{"formula": "ordered Mg0.5Cd0.5Te", "sg": "P3m1", "case": "Cd_Te, crystallographic site 1a located at 0, 0, 0.63", "xc": "DD-RSH-CAM", "trap level Et − Ev (−/2−) [eV]": 2.79, "trap depth Ec − Et (−/2−) [eV]": 0.00}
{"formula": "CaThBr6", "sg": "Pmma", "xc": "r2SCAN+rVV10", "layer thickness between outermost atomic planes [Å]": 10.03, "basal spacing of the crystal [Å]": 12.13, "closest interlayer contact distance [Å]": 3.83}
{"formula": "ZnSe", "sg": "F-43m", "case": "S migration by the vacancy mechanism, zinc-blende, on Se's site, paired with a vacancy of Se, charge 0", "xc": "HSE06", "migration barrier in all three dimensions [eV]": 2.57}
{"formula": "Ba2Al2S5", "sg": "C2/c", "case": "(110) slab, BaAl termination above 2 S, from the bulk band edges", "xc": "HSE06", "electron affinity [eV]": 0.88}
{"formula": "ZrP2S7", "sg": "Fddd", "case": "(100) slab, S termination above S and S", "xc": "r2SCAN+rVV10", "surface energy σ [J/m²]": 0.28}
{"formula": "CaIrIn4", "sg": "Pmma", "case": "(100) surface, ending in In over CaIrIn", "xc": "r2SCAN", "vacuum work function [eV]": 3.94}
{"formula": "Bi3In4S10", "sg": "P-1", "xc": "r2SCAN with HSE06 band edges", "remark": "only lower bounds", "p-type Fermi-level pinning energy relative to the valence band maximum [eV]": 0.61, "n-type doping limit (E_CBM − EF) [eV]": 0.31}
{"formula": "columbite-type magnesium metaniobate", "case": "(010) slab, 6 O termination above Mg, from the bulk band edges", "xc": "HSE06", "IP [eV]": 8.54}
{"formula": "ZnO (zinc(II) oxide)", "case": "diffusion of interstitial cobalt, q=+2, unpaired electrons: 3", "xc": "r2SCAN", "ΔEm for migration in the (0 0 1) plane [eV]": 0.56, "upper bound to the energy barrier for migration in three dimensions [eV]": 0.71}
{"formula": "half-Heusler titanium nickel stannide", "sg": "F-43m", "case": "(110) slab, TiNiSn termination above TiNiSn, from the bulk band edges", "xc": "HSE06", "electron affinity [eV]": 4.15}
{"formula": "La6Mg23Sb", "sg": "Fm-3m", "case": "(111) slab, Mg termination above 4 Mg and, on the other side, 3 Mg termination above 3 La", "xc": "r2SCAN", "average surface energy of the two slab faces [J/m²]": 1.01, "average tensile surface stress (τ11 + τ22)/2 [N/m]": 0.0}
{"formula": "rutile manganese difluoride", "case": "(110) slab, F termination above Mn2F2", "xc": "r2SCAN+U", "theoretical band gap energy at the crystal face [eV]": 2.61}
{"formula": "ordered Ta1.5Nb0.5Se", "sg": "P4mm", "xc": "r2SCAN+rVV10", "relaxation strain of the exfoliated layer [%]": 0.0, "basal spacing of the crystal [Å]": 9.94, "closest interlayer contact distance [Å]": 3.64}
{"formula": "4H-carborundum", "sg": "P63mc", "case": "(Mg_Si–Sc_Si) defect complex", "xc": "HSE06", "association energy (positive if bound) for p-type limit, EF = Ev [eV]": 0.03, "association energy (positive if bound) for EF = Ev + Eg/2 [eV]": -0.68, "association energy (positive if bound) for n-type limit, EF = Ec [eV]": -0.91, "association energy (positive if bound) for neutral pair from neutral constituents [eV]": 0.21}
{"formula": "K2CuF4 (potassium tetrafluorocuprate(II))", "sg": "Cmce", "case": "(001) slab, F termination above K2CuF2", "xc": "r2SCAN", "mean of the two principal surface stresses (tension positive) [N/m]": 0.2}
{"formula": "RbAgSe4", "sg": "P212121", "case": "Br on Se's site, site 4a at 0.19 0.86 0.1", "xc": "HSE06", "trap level Et − Ev (+/0) [eV]": 0.62, "trap depth Ec − Et (+/0) [eV]": 1.33, "trap level Et − Ev (0/−) [eV]": 0.98, "trap depth Ec − Et (0/−) [eV]": 0.97}
{"formula": "ordered In0.125Ga0.875N", "sg": "Cm", "case": "N_In", "xc": "HSE06", "trap level Et − Ev (2+/+) [eV]": 0.75, "trap depth Ec − Et (2+/+) [eV]": 1.94, "trap level Et − Ev (+/0) [eV]": 1.82, "trap depth Ec − Et (+/0) [eV]": 0.88}
{"formula": "β-silver vanadium trioxide", "sg": "Cm", "case": "Sr_Ag, crystallographic site 2a located at 0.3, 0, 0.91", "xc": "r2SCAN with HSE06 band edges", "remark": "further charges may be stable", "trap level Et − Ev (+/0) [eV]": 2.45, "trap depth Ec − Et (+/0) [eV]": 0.40}
{"formula": "wurtzite beryllium telluride", "sg": "P63mc", "case": "Be_i", "xc": "r2SCAN with HSE06 band edges", "trap level Et − Ev (2+/+) [eV]": 1.22, "trap depth Ec − Et (2+/+) [eV]": 1.69, "trap level Et − Ev (+/0) [eV]": 1.74, "trap depth Ec − Et (+/0) [eV]": 1.18, "trap level Et − Ev (0/−) [eV]": 2.08, "trap depth Ec − Et (0/−) [eV]": 0.84}
{"formula": "SrYF5", "sg": "C2/c", "case": "F_i", "xc": "r2SCAN with HSE06 band edges", "trap level Et − Ev (+/0) [eV]": 1.06, "trap depth Ec − Et (+/0) [eV]": 8.42, "trap level Et − Ev (0/−) [eV]": 2.11, "trap depth Ec − Et (0/−) [eV]": 7.38}
{"formula": "GaS", "sg": "R-3m", "case": "N on S's site", "xc": "r2SCAN+rVV10 with HSE06 band edges", "number of unpaired spins in charge state 0": 1, "number of unpaired spins in charge state -1": 0.00}
{"formula": "La4Pd3Ga", "sg": "Pmm2", "case": "(001) slab, La termination above Pd", "xc": "r2SCAN", "vacuum work function [eV]": 2.71}
{"formula": "K3B6O10Br", "sg": "R3m", "case": "F_O, 9b site (0.22, 0.78, 0.49)", "xc": "r2SCAN with HSE06 band edges", "trap level Et − Ev (+/−) [eV]": 4.46, "trap depth Ec − Et (+/−) [eV]": 2.19}
{"formula": "tetragonal strontium titanium oxide", "case": "V_O[0], 4a position, fractional coordinates 0, 0, 0.25, oxygen-rich environment", "xc": "r2SCAN", "defect formation enthalpy ΔHf [eV]": 5.05}
{"formula": "molybdic oxide-II", "sg": "P21/m", "case": "self-trapped electron polaron", "xc": "r2SCAN+rVV10", "E_trap [eV]": 0.07, "level position below the CBM [eV]": 0.72, "strain energy of the distorted lattice [eV]": 0.65}
{"formula": "Sc2Al", "sg": "P63/mmc", "case": "(10-10) slab, a half layer of Sc termination above ScAl", "xc": "r2SCAN", "mean of the two principal surface stresses (tension positive) [N/m]": 0.7}
{"formula": "BaLaAuSeS2", "sg": "Cmcm", "case": "V_Se, Δμ at the growth limit of lowest defect ΔHf", "xc": "r2SCAN+rVV10 with HSE06 band edges", "remark": "further charges may be stable", "formation energy E_f of the defect with charge +2 for a Fermi level at the top of the valence band [eV]": 1.07, "formation energy E_f of the defect with charge +1 for a Fermi level at the top of the valence band [eV]": 1.88, "formation energy E_f of the defect with charge 0 for a Fermi level at the top of the valence band [eV]": 2.11, "formation energy E_f of the defect with charge -1 for a Fermi level at the top of the valence band [eV]": 4.23, "formation energy E_f of the defect with charge -2 for a Fermi level at the top of the valence band [eV]": 6.29}
{"formula": "RbUO3Cl", "sg": "P21/m", "case": "(001) slab, Cl termination above RbO, from the bulk band edges", "xc": "r2SCAN", "electron affinity [eV]": 5.00}
{"formula": "Pt(Se1−xSx)2 (x = 0.257)", "sg": "P-3m1", "case": "random solid solution", "xc": "r2SCAN+rVV10", "V/N [Å^3/atom]": 20.7}
{"formula": "C8H12Br2O4", "sg": "P21/c", "case": "self-trapped electron polaron", "xc": "r2SCAN+rVV10", "E_trap [eV]": 1.36, "level position below the CBM [eV]": 2.77, "strain energy of the distorted lattice [eV]": 1.41, "activation energy for hopping [eV]": 0.63}
{"formula": "LiTiF5", "sg": "C2/c", "case": "Ta_Ti", "xc": "r2SCAN with HSE06 band edges", "remark": "further charges may be stable", "number of unpaired spins in charge state +1": 0.00, "number of unpaired spins in charge state 0": 1}
{"formula": "BaGa2Se4", "sg": "Cccm", "case": "F on Se's site, site 8l at 0.24 0.91 0, in the growth that favours it most", "xc": "r2SCAN+rVV10 with HSE06 band edges", "formation energy E_f of the defect with charge +1 for a Fermi level at the top of the valence band [eV]": -0.03, "formation energy E_f of the defect with charge 0 for a Fermi level at the top of the valence band [eV]": 1.88, "formation energy E_f of the defect with charge -1 for a Fermi level at the top of the valence band [eV]": 3.90}